crystal; symmetry; case; theory; remark; result
pristine rhodium (111) substrate; -; "Si atom (in C4H10NSi; bonded to N, and to 3 Rh of the surface) of reacted SiH3(NEt2) (split into C4H10NSi (on Rh) and 3 × H (on Rh)), θ = 1.01 nm⁻²"; r²SCAN ΔSCF on r²SCAN+rVV10 geometries; "not checked against measurements; other products may be lower"; "core-level Si 2p3/2 binding-energy shift (relative to Si bonded to 3 H and N in gaseous SiH3(NEt2), after adding the adsorbate-free surface's work function) -2.07 eV; initial-state part of the Si 2p3/2 shift (relative to Si bonded to 3 H and N in gaseous SiH3(NEt2), after adding the adsorbate-free surface's work function) 1.40 eV; final-state (screening) part of the Si 2p3/2 shift (relative to Si bonded to 3 H and N in gaseous SiH3(NEt2), after adding the adsorbate-free surface's work function) -3.47 eV"
lithium fluoride; Fm-3m, No. 225; under [110] uniaxial tensile stress; r2SCAN meta-GGA; -; "true tensile stress (at 1% tensile strain) 1.47 GPa; true tensile stress (at 2.5% tensile strain) 3.46 GPa; true tensile stress (at 5% tensile strain) 6.22 GPa; true tensile stress (at 7.5% tensile strain) 8.53 GPa; true tensile stress (at 10% tensile strain) 10.3 GPa; true tensile stress (at 12.5% tensile strain) 11.8 GPa"
amorphous phase of In-Ga-Zn-O with 10:1:1 cation stoichiometry; -; "O atom (neighbours In at 2.11 Å (which has 5 O), In at 2.20 Å (5 O), In at 2.21 Å (5 O), In at 2.30 Å (4 O); 2.7 Å from the defect) at an O vacancy (charge 0; the missing O was bonded to 4 In; nearest metals In at 1.5 Å, In at 1.9 Å, In at 2.4 Å, In at 2.6 Å and In at 3.7 Å)"; r²SCAN with half a core hole; "such values missed their lab check; a learned potential made the glass; includes a lasting rearrangement of the glass"; "shift of the onset of the O K-edge absorption (relative to the same atom without the defect) -0.47 eV; shift of the centroid of the O K-edge absorption (relative to the same atom without the defect) -0.30 eV"
reaction MoO2Br2* + SiH3* → MoO2Br* + SiH3Br* on the Si-terminated Mo5Si3(110) surface; -; -; rev-vdW-DF2; "a much lower path may exist; further bonds break past the saddle"; "Mo-Br distance in the transition state (breaking bond) 2.60 Å; Br-Si distance in the transition state (forming bond) 3.18 Å; magnitude of the transition state's imaginary frequency (rigid slab) 70 cm-1; net Bader charge on the adsorbate in the transition state -1.88 e; zero-point correction to the forward barrier -0.06 eV"
β-Si3N4(0001) with 6.0 NH2 and 6.0 NH per nm²; -; "C atom (in a molecule with no bond to the surface; bonded to 3 H and C; one of 4 alike) of intact adsorbed Hf(NEtMe)4, coverage 0.67 per nm²"; HSE06 ΔSCF on r²SCAN+rVV10 geometries; its lab check passed, but had no case like this; core-level C 1s binding energy (from the vacuum level of the adsorbate-free surface, calibrated to one measured line) 289.64 eV
c-elemental silicon; -; In–Ni defect pair (In_Si–Ni_i), M_tot = 0 μ_B at q = +1, M_tot = 1 μ_B at q = 0; HSE06 hybrid DFT; such values missed their lab check; "relaxation energy (charge +1, from the geometry of charge 0) 0.11 eV; Huang Rhys factor (charge +1, from the geometry of charge 0) 4.8; effective phonon energy (charge +1, along the +1/0 configuration coordinate) 23 meV; relaxation energy (charge 0, from the geometry of charge +1) 0.11 eV; Huang Rhys factor (charge 0, from the geometry of charge +1) 4.8; effective phonon energy (charge 0, along the +1/0 configuration coordinate) 23 meV"
hydroxyl-covered α-Al2O3(1-102) bearing 4.1 bridging and 4.1 terminal OH per nm²; -; "C atom (bonded to O and 2 C; one of 2 alike) of intact adsorbed acetylacetone (enol), θ = 0.82 nm⁻²"; r²SCAN ΔSCF on r²SCAN+rVV10 geometries; "not checked against measurements; at best metastable, as a reacted form is lower; less sure, as electrons probably drifted into a level that the hole pulls down"; "core-level C 1s binding-energy shift (relative to C bonded to O and 2 C in gaseous Hacac, C-O 1.25 Å, C-C 1.43 to 1.50 Å) -0.35 eV; final-state (screening) part of the C 1s shift (relative to C bonded to O and 2 C in gaseous Hacac, C-O 1.25 Å, C-C 1.43 to 1.50 Å) -1.19 eV"
ligand-exchange pathway from RhCl3 + GeH4 to RhHCl2 + GeH3Cl in the gas phase; -; -; ωB97M-V//ωB97X-D3(BJ); "not checked against measurements; a ground state's spin is unsure; a lower saddle may exist"; transition-state enthalpy at 298 K (relative to the separated reactants, singlet path, step 2 of 2) -85.5 kJ/mol
ordered Hf0.5Zr0.5O2; Pc, No. 7; Ga–La defect pair (Ga_Hf–La_Hf), polar orthorhombic phase, Hf and Zr in alternate (001) planes, charge -1, spin 1/2, about C1 symmetry, nucleus: La with 8 O at 2.31 to 2.93 Å, part of the defect, 4.48 Å from the atom with the most spin; HSE06 hybrid DFT; "this charge is never the stable one; the isotropic part lacks core polarization"; "isotropic ¹³⁹La hyperfine coupling a 81.5 MHz; axial ¹³⁹La hyperfine coupling b (A∥ = a + 2b) 23.6 MHz"
a-In-Ga-O (In:Ga = 1:2) containing an O_i defect; -; site whose relaxed q = 0 state is a peroxy group, bonds in Å: first O to Ga 1.95 and In 2.18, second O to In 2.14 and 2.15; HSE06 hybrid DFT; "a learned potential made the glass; not checked against measurements, and a related check on crystals missed; a single hole may be bound too weakly; one site in one model; includes a lasting rearrangement of the glass"; effective correlation energy U -1.50 eV
inward diffusion of O at the N-terminated ε-TaN(10-11) surface; -; the most weakly bound atom of an adsorbed layer of 4.8 O atoms/nm² (4 per cell), with the others left on the surface, from its most stable site up to 2.15 Å deep to that 2.15 to 4.3 Å deep; r²SCAN+rVV10 + harmonic transition-state theory on rescaled rev-vdW-DF2 geometries and vibrations; "not checked against measurements; metastable, as a structure with another adatom moved lies lower; the saddle leads to a state with a displaced host atom"; "log10 of the rate constant in s⁻¹ (200 °C) -17.2; log10 of the rate constant in s⁻¹ (300 °C) -11.9; log10 of the rate constant in s⁻¹ (400 °C) -8.1"
Pca2₁ Hf0.75Zr0.25O2 with 6.25% Mg on cation sites, compensated by vacancies on 3.12% of O sites; -; stress-free, one Hf23Zr7Mg2O62 SQS, homogeneous ferroelectric reversal along the tetragonal-mediated path; HSE06 on r²SCAN+rVV10 geometries; -; computed band gap (at the transition state) 5.7 eV
wurtzite aluminium nitride; -; Zr–vacancy defect pair (Zr_Al–V_Al), charge -1, spin 1/2, about C1 symmetry, nucleus: Zr with 5 N at 1.93 to 2.52 Å, part of the defect, 4.27 Å from the atom with the most spin; DD-PBE0 on HSE06 geometries; "the isotropic part is numerically unsure by about 3 MHz; the isotropic part lacks core polarization"; isotropic ⁹¹Zr hyperfine coupling a 0.16 MHz
monoclinic HfO2; P21/c; Nb on Hf's site next to Sr on Hf's site, in its lowest form at each charge; r2SCAN meta-GGA; "the pair may not be bound; not checked against measurements"; "relaxation volume (charge -3, Fermi level at the valence band top) 18.8 Å³; relaxation volume (charge -3, Fermi level at the conduction band bottom) 16.2 Å³"
amorphous indium-zinc oxide (5:1 In:Zn); -; "O atom (of a hydroxyl; neighbours Zn at 2.02 Å (which has 4 O), In at 2.18 Å (6 O), In at 2.37 Å (6 O); H at 0.992 Å; 0.99 Å from the defect) at interstitial H (charge +1; as a hydroxyl; nearest metals Zn at 2.4 Å, In at 2.6 Å, In at 2.7 Å, In at 3.0 Å and In at 3.1 Å)"; HSE06 ΔSCF on r²SCAN geometries; "a learned potential made the glass; without the cell's charged background, about 0.2 eV higher per unit of positive charge"; core-level O 1s binding-energy shift (relative to its element's mean in the defect-free film) 1.47 eV
(0001) LaF3 surface; -; "ligand transfer F* + TiCl4 → Cl* + TiFCl3, which hands Cl to a top La atom (originally bonded to 9 F; already with 1 Cl in place of as many F), lateral cell area of 1.33 nm²"; r²SCAN+rVV10; other bonds change too; "zero-point correction to the activation barrier (from the adsorbed state) 0.00 eV; zero-point correction to the transition-state energy (relative to the separated reactants) 0.03 eV; zero-point correction to the adsorption energy before reaction 0.03 eV; zero-point correction to the reaction energy (from the separated reactants to the separated products) 0.01 eV"
the aqueous equilibrium [Fe(NO3)(H2O)5]⁺ + NO3⁻ ⇌ [Fe(NO3)2(H2O)3] + 2 H2O; -; ligand, in any protonation state: nitrate; LC-ωPBE-D3(BJ)/SMD//B3LYP-D4 with no outer waters; "the same calculation in ωB97M-V/SMD missed its lab check; the method's mean absolute error on like measurements is 10.4 log units"; log10 of the binding constant at 25 °C 2.7
reaction Ti(N(CH3)2)2Cl2* → Ti(N(CH3)2)2Cl* + Cl* on Si-terminated C54-TiSi2(111) precovered with 5.1 I per nm²; -; simulation cell of 1.36 nm² in the surface plane; harmonic transition-state theory on RPBE//rev-vdW-DF2; "the barrier may be too high, as the path starts above the reactants' lowest state; the layer rearranges into a higher form than its reference, and a lower one may exist; any barrier to entering the layer is left out; may be too fast, as any rise to the separated fragments isn't counted"; log10 of the reaction probability per collision from the gas (300 °C, if the layer doesn't block it) -19.7
gaseous NiI; -; name: nickel monoiodide; binary-encounter-Bethe (BEB) theory on Hartree-Fock orbitals with an ωB97M-V threshold; "not checked against measurements; its ionization threshold is unsure"; "electron-impact ionization rate coefficient (Maxwellian electrons, kT = 2 eV) 7.6e-16 m³/s; electron-impact ionization rate coefficient (Maxwellian electrons, kT = 3 eV) 4.5e-15 m³/s"
the gas-phase dissociative electron attachment e⁻ + SnH3(hmds) → SnH3 + hmds⁻; -; hmds: bis(trimethylsilyl)amido; r²SCAN-D4//ωB97X-D3(BJ); not checked against measurements; thermochemical threshold energy at 0 K 0.66 eV
reaction Ru(Me-amd)* + H* → Ru* + HMe-amd* on Al/Ru-terminated RuAl(110); -; HMe-amd: N,N'-dimethylacetamidine, Me-amd: N,N'-dimethylacetamidinate; harmonic transition-state theory on rev-vdW-DF2; "this method missed its lab check on barriers; the saddle is only one stage's, and another may be higher; DFT didn't follow the whole path"; "log10 of the forward rate constant in s⁻¹ (200 °C, per site at unit coverages) -7.5; log10 of the forward rate constant in s⁻¹ (300 °C, per site at unit coverages) -4.2; log10 of the forward rate constant in s⁻¹ (400 °C, per site at unit coverages) -1.9; log10 of the backward rate constant in s⁻¹ (300 °C, per site at unit coverages) 3.8"
gaseous Mo(NtBu)Cl; -; name: (tert-butylimido)chloromolybdenum; binary-encounter-Bethe (BEB) theory on G0W0 levels//ωB97X-D3(BJ); not checked against measurements; "peak total electron-impact ionization cross section 22.9 Å²; electron energy at the peak of the ionization cross section 71 eV"
magnesia; Fm-3m, No. 225; B–Ga defect pair (B_Mg–Ga_Mg), charge +2, Cs symmetry, local vibrational mode: the 2nd highest of 4; r2SCAN meta-GGA; its lab check passed, but had no case like this; "isotope shift of the harmonic wavenumber (¹⁰B in place of ¹¹B at the defect's B) 41.5 cm-1; isotope shift of the harmonic wavenumber (¹⁸O in place of ¹⁶O at an O 1.41 Å from the defect's B) -8.6 cm-1"
interstitial-type K defect near the boundary of a SiO2 layer on Si3N4; -; 2.6 Å into the amorphous SiO2 from interface 2, bonded to 7 O at charge +1; HISS; "one site in one model; shallow levels aren't counted"; stable charge across the gap of amorphous Si3N4 1 e